Calculated properties

r2SCAN, against HSE06's band edges predicts that Be incorporated on the Al sublattice (Be_Al) in Sr10Ca2Ga4Al10O32Te [I-4] has a depth of the deepest CTL from the closest band edge of 1.14 eV and an acceptor energy level EA measured from the top of the valence band of 1.14 eV.
r2SCAN+rVV10 gives a neutral vacancy on the B sublattice (V_B) in Zr(BH4)2F2 [Fmm2] a vacancy-induced Δμ_tot of 1 μ_B.